DFT results

The initial uptake of bis(cyclopentadienyl)dimethylhafnium after the inhibitor (dimethylamino)trimethylsilane (100 Pa; a full layer wherever it stays) on bare W(110) versus amorphous Si₃N₄ with 4.3 NH₂ and 4.3 NH per nm² (10 Pa precursor partial pressure) was studied in transition-state theory on rev-vdW-DF2//r2SCAN+rVV10 (no better than guessing on published processes) (remark: this method missed its lab check on sticking probabilities; first steps on ideal surfaces, not a film's selectivity; one patch of a glass that a learned potential made; the slab has a lower form; this approach missed its lab check on selectivity; uptake on W(110) is rough), where its base-10 logarithm of the uptake rate on W(110) relative to Si₃N₄ at 150 °C equals -13.0 and its base-10 logarithm of the uptake rate on W(110) relative to Si₃N₄ at 250 °C equals -11.6.